WTaC2 (space group Imm2, no. 44); PBEsol; density 14.98 g/cm³; mean distance to the nearest neighbour 2.191 Å; lattice constant a 2.948 Å; lattice constant b 5.701 Å; lattice constant c 5.129 Å; mean distance from the Ta site to its 6 nearest neighbours 2.233 Å
α-Sn, +3% (001) biaxial strain; PBEsol; density 5.485 g/cm³; mean distance to the nearest neighbour 2.860 Å; shortest distance from Sn to its first shell of neighbours 2.860 Å; longest distance from Sn to its first shell of neighbours 2.860 Å; strain normal to the (001) plane -3.144 %; vs experimental value: unstrained Sn (gray tin, Fd-3m): density = 5.75 g/cm³
Mg4Ag4BiSb3 (space group P-43m); PBEsol; density 6.642 g/cm³; mean distance to the nearest neighbour 2.801 Å; lattice constant a 6.509 Å; mean distance from Sb to its 4 nearest neighbours 2.801 Å; mean distance from Bi to its 4 nearest neighbours 2.871 Å
KTcS4 (space group I41/a, no. 88); r²SCAN; density 2.540 g/cm³; mean distance to the nearest neighbour 2.322 Å; lattice constant a 6.400 Å; lattice constant c 16.94 Å; mean distance from the S site to its first shell of neighbours 2.128 Å